r2SCAN+rVV10 run on Se [C2/m] finished: energy relative to the P3221 phase = 187.5 meV per atom
DFT-LDA run on W2SeTe3 [Imm2], Imm2 order with 36% unlike pairs finished: E_form = -0.11 eV/atom